Sc3As2 (Pnma), neutral As vacancy (7-fold site), 40-atom cell by DFT-PBEsol → electronic DOS in a window of about ±0.4 eV centered on the Fermi energy 0.870 states/eV per atom
Zr3TaWC5 (R3m) by r2SCAN+SOC → electronic DOS in a window of about ±0.4 eV centered on the Fermi energy 0.256 states/eV per atom
monoclinic As3Ga6P2Sb (Cm), (010) slab, d_slab = 17.9 Å by DFT-HSE06 → E_surf 0.6 J/m²
orthorhombic Ir2Si (Pnma), point defect Co(Ir) (site 1 of 2), 1 in every 16 substituted by DFT-PBEsol → electronic DOS in a window of about ±0.4 eV centered on the Fermi energy 0.517 states/eV per atom
Cu2CdSiS4 (Pmn21), Pb substituting for Cu, 1 in 8 by DFT-r2SCAN → cell parameter a 7.574 Å, unit-cell edge length b 6.607 Å, lattice constant c 6.387 Å, average nearest-neighbor distance at the 4-coordinate dopant site 2.833 Å, relative change in mean atomic volume 4.529 %
ScMn4P2 (P42/mnm), (100) surface, 13.5 Å film by r2SCAN+rVV10 (remark: doubtful) → electronic DOS in a window of about ±0.2 eV centered on the Fermi energy 0.774 states/eV per atom
triclinic CdInLiSeTe2 (P1) by DFT-r2SCAN → GH 13.35 GPa, VRH Young's modulus 34.97 GPa, ΔH_mix relative to LiCdInSe3 (Cm) and LiCdInTe3 (Cm) -6.585 meV atom⁻¹, Voigt-Reuss-Hill Poisson ratio ν_VRH 0.310, longitudinal wave velocity of the polycrystalline aggregate 3.115 km/s, transverse acoustic velocity vT in polycrystalline form 1.635 km/s
ZrTiTe3 (P21/m), (010) surface, 5.7 Å film by DFT-HSE06 → calculated bandgap 0.3 eV
MgGePAs (I212121) by MGGAC (remark: doubtful) → electron band mass 0.40 m_0
triclinic PtS6SnTa (P1) by SOGGA (remark: doubtful: the cell's symmetry or starting geometry may have kept it from a lower structure) → electronic DOS in a window of about ±0.4 eV centered on the Fermi energy 0.332 states/eV per atom
tetragonal ordered Cd0.5Hg0.5Te (I-42d), (110) slab, d_slab = 6.9 Å by Stillinger-Weber (force field) → E_surf 0.5 J/m²
CuIn2PSe2 (I-4m2), (100) surface, 4.1 Å film by DFT (LDA) → conduction band minimum below the vacuum level 4.6 eV
SnSi5C6 (P-4m2), neutral C vacancy (site 2 of 3), 48-atom cell by DFT (LDA) → largest single-site spin moment (m_max) 0.000 μ_B
cubic Mo2NbW (F-43m), (110) slab, d_slab = 9.0 Å by DFT-PBEsol → E_surf 3.1 J/m²
Ag4AlGa (Pmc21) by DFT-r2SCAN → heat of formation 0.0 eV per atom
triclinic CdMgTe10Zn8 (P1), point defect v(Te)⁰ (site 7 of 10), 40-atom cell, chemical potentials of the pure elements by r2SCAN+D4 (remark: doubtful: it includes the strain energy of another functional's geometry) → formation enthalpy 3.5 eV
tetragonal GeP (I4mm) by WC → electronic DOS in a window of about ±0.4 eV centered on the Fermi energy 0.258 states/eV per atom
Ba2WAlO6 (Fm-3m), Zn substituting for Al, 1 in 4 by DFT-PBEsol → substitution energy E_sub 2.4 eV
rhombohedral Cd5HgSbSe5 (R3), middle impurity pair by PET-OMat-S (machine-learned potential) → energy change ΔE on forming the pair from isolated defects -0.157 eV
trigonal Al2InPSb2 (P3m1) by DFT (LDA) → C33 117.9 GPa, C44 26.82 GPa, Voigt-Reuss-Hill Poisson ratio ν_VRH 0.282, Vickers hardness (empirical model) 4.521 GPa, longitudinal wave velocity of the polycrystalline aggregate 4.666 km/s, transverse acoustic velocity vT in polycrystalline form 2.572 km/s
AgPd8, (100) surface slab, film thickness ~8 Å, {110}-oriented with respect to the parent cubic axes, Pt in place of the outermost Pd by DFT-PBEsol → electronic DOS in a window of about ±0.2 eV centered on the Fermi energy 1.983 states/eV per atom
hexagonal AsHfMo (P-62m) by DFT-r2SCAN → electronic DOS in a window of about ±0.2 eV centered on the Fermi energy 0.347 states/eV per atom
Sc5Ag4Al (P4/mmm), neutral Sc-on-Ag antisite (14-fold site), 40-atom cell, from the pure elements by DFT-PBEsol → formation enthalpy 1.3 eV
monoclinic CdMgSeTe (Cc), (010) slab, d_slab = 17.6 Å by DFT-r2SCAN → E_surf 0.4 J/m²
orthorhombic Cu5Pd5Y2 (Pmmm), point defect Zr(Y) (18-fold site), 1 in every 4 substituted by DFT-r2SCAN → substitution energy E_sub 1.4 eV
tetragonal Al2Mo5Ti (P-4m2) by MACE-MPA-0 (machine-learned potential) → GH 104.6 GPa, VRH Young's modulus 272.5 GPa, C11 451.2 GPa, C12 121.5 GPa, C13 136.2 GPa, C33 388.8 GPa
hexagonal CaNi2 (P6_3/mmc), (10-10) slab, d_slab = 4.3 Å by DFT-PBEsol → net magnetic moment μ 0.2 μB per atom
orthorhombic CaGe2NiSn (Fmm2) by DFT-PBEsol → electronic DOS in a window of about ±0.4 eV centered on the Fermi energy 0.365 states/eV per atom
monoclinic Ba2O8Zr3 (C2/m) by r2SCAN+rVV10 (remark: doubtful) → harmonic average of the effective mass of holes over crystal directions 2.755 m_0
monoclinic Cu4Ni3 (C2/m), (001) slab, d_slab = 15.6 Å by PET-OMat-S (machine-learned potential) → E_surf 2.0 J/m²
Sr4PbO5 (I4), neutral O vacancy (5-fold site), 40-atom cell, from the pure elements by DFT (LDA) (remark: doubtful: it includes the strain energy of another functional's geometry) → formation enthalpy 4.8 eV
tetragonal Ga2PdSc3 (P4/mmm), (101) slab, d_slab = 12.6 Å by DFT-HSE06 → electron work function 3.4 eV